Computed values

the aqueous reaction HF + Hf(NH2)3(NHHf(NH2)3) → HfF(NH2)3 + Hf(NH2)4, undissociated molecules at 1 mol/L in pure water, no explicit solvent by DLPNO-CCSD(T)/CBS//B3LYP-D4 plus ωB97M-V/SMD solvation (remark: checked against only a few measurements; the continuum hydrates HF too weakly) => change in Gibbs energy on reaction at 25 °C -110.4 kJ mol⁻¹
conversion of Cl2 and SiF2(SiH3)2 to SiF2Cl(SiH3) and SiH3Cl in an aqueous medium, 1 M undissociated species in pure water, implicit solvent only by PBE0-D3(BJ)/SMD//B3LYP-D4 (remark: checked against only a few measurements) => change in Gibbs energy on reaction at 25 °C -370.2 kJ mol⁻¹